Computed values

crystal	space group	method	remark	formation energy per atom [eV atom⁻¹]
VSeTe	R3m	optB88-vdW	-	-0.5
Nb2MoGeSi5	Cm	DFT-LDA	doubtful: it includes the strain energy of another functional's geometry	-0.5
Pb4CdSnTe6	P-3m1	MACE-MPA-0 (machine-learned potential)	-	-0.4
AlInN2	P4/mmm	GGA-PBE	-	-0.2
Ru4Rh2CoNiAl8	Cmmm	WC	doubtful: it includes the strain energy of another functional's geometry	-0.8
HfZrSi2O8	C222	SevenNet-l3i5 (machine-learned potential)	-	-2.8
WMo7Ir5Pt3	Pm	MACE-MPA-0 (machine-learned potential)	-	-0.3
Li2SeO	P63mc	GGA-PBE	-	-1.0
SnPt2S3Se3	P3m1	PET-OMat-S+D3(BJ) (machine-learned potential)	doubtful: it relaxed to a cell whose proportions differ from the given one's by over 8%	-0.4
Sb4SeS	P-3m1	r2SCAN+D3(BJ)	-	-0.1
Ni3AgCuIn	P-6m2	DFT-LDA	doubtful: it includes the strain energy of another functional's geometry	0.2
MgZnSSe	P3m1	DFT-LDA	-	-1.0